Calculated properties

crystal, symmetry, theory, remark, result
CaSb2O4, C2/m, DFT-HSE06, -, computed smallest valence-to-conduction band separation at the same k-point 4.02 eV; computed band gap in the presence of spin-orbit coupling 3.66 eV; computed minimum vertical band gap in the presence of SOC 4.01 eV
K2NaLaF6, P2_1/c, DFT-HSE06, -, computed smallest valence-to-conduction band separation at the same k-point 8.62 eV; computed band gap in the presence of spin-orbit coupling 8.59 eV
Na3Sm2TmS6, C2/m, DFT-HSE06, 4f levels left out, computed smallest valence-to-conduction band separation at the same k-point 3.51 eV
MgSb2Te4, R-3m, DFT-HSE06, -, computed smallest valence-to-conduction band separation at the same k-point 0.77 eV; computed band gap in the presence of spin-orbit coupling 0.46 eV; computed minimum vertical band gap in the presence of SOC 0.46 eV
SrGdCuTeSe2, Cmcm, DFT-HSE06, -, computed smallest valence-to-conduction band separation at the same k-point 1.67 eV; computed band gap in the presence of spin-orbit coupling 1.48 eV
FrTaCl6, C2/c, DFT-HSE06, -, computed smallest valence-to-conduction band separation at the same k-point 4.06 eV; computed band gap in the presence of spin-orbit coupling 3.95 eV; computed minimum vertical band gap in the presence of SOC 3.99 eV
K3Nb(O2)4, I-42m, DFT-r2SCAN, -, computed smallest valence-to-conduction band separation at the same k-point 3.43 eV
KAgF4, I4/mcm, DFT-HSE06, -, computed smallest valence-to-conduction band separation at the same k-point 3.98 eV; computed band gap in the presence of spin-orbit coupling 3.84 eV